Simulation summary

formula; system; theory; remark; zero-point correction to ΔE_rxn, from the separated reactants to the product [eV]
clean Si(001)-(2×1) surface; "reaction SiH3Cl(g) → SiH3* + Cl* (dissociative adsorption; the two halves go to facing atoms of two dimer rows) at whichever two nearby dimer atoms give the lowest path (bare Si and bare Si), 2.36 nm² supercell"; r2SCAN+rVV10; a state with two lone dangling bonds may have a lower, spin-polarized form; 0.03